DFT results

r²SCAN (CP2K, on a learned potential's structure) gives antimony migration via Si³⁺–Si³⁺–O in Si(001)/SiO2 interface model B (entry 2, d(Si–Si) = 2.26 Å, ∠Si–O–Si = 125°) an E_final − E_initial for the jump of 0.559 eV and a migration barrier of 0.559 eV.
PET-MAD (a learned potential) gives B hopping along Si¹⁺-Si¹⁺-N(for O) at a Si(110)/SiO2 interface, model A (entry 29: Si-Si 2.38 Å, Si-O-Si 143°) an E_final − E_initial for the jump of -0.105 eV and a migration barrier of 0.849 eV.
PET-MAD (a learned potential) gives the B hop via Si2+–O–Si4+ (Si(001)/SiO2 interface, model B, crossing 21, θ(Si–O–Si) = 150°) an E_final − E_initial for the jump of 0.123 eV and a migration barrier of 1.10 eV.
r²SCAN (CP2K, on a learned potential's structure) predicts that O hopping along CH2(for O)-Si⁴⁺-CH2(for O) at a Si(001)/SiO2 interface, model A (around 10: Si-O-Si 134° and 118°) at +7.0% strain has an E_final − E_initial for the jump of -0.435 eV and a migration barrier of 3.88 eV.
HSE06 (CP2K, on a learned potential's structure) gives H migration along the Si⁰-Si³⁺-O path at the Si(110)/SiO2 interface (model H, entry 52, Si-Si bond length 2.31 Å, Si-O-Si angle 146°) an E_final − E_initial for the jump of 0.274 eV and a migration barrier of 1.43 eV.
PET-MAD (a learned potential) gives Si hopping along Si⁰-C(for Si³⁺)-O at a Si(111)/SiO2 interface, model A (entry 30: Si-Si 2.39 Å, Si-O-Si 136°) at +1.4% strain an E_final − E_initial for the jump of -1.15 eV and a migration barrier of 0 eV.
PET-MAD (a learned potential) predicts that B migration along Si²⁺-N-Sn (N substituting for O and Sn for Si⁴⁺) at the Si(001)/SiO2 interface under +7.5% strain (model B, across site 32, Si-O-Si angle 168°) has an E_final − E_initial for the jump of -0.511 eV and a migration barrier of 0.91 eV.
PET-MAD (a learned potential) predicts that the hydrogen atom jumping along the Si⁰–Si²⁺–CH2 route (CH2 replacing O) in model H of the interface between (110) silicon and SiO2 (entry 20, with Si–Si bond length 2.40 Å and Si–O–Si bond angle 129°) strained by +3.0% has an E_final − E_initial for the jump of 0.842 eV and a migration barrier of 1.69 eV.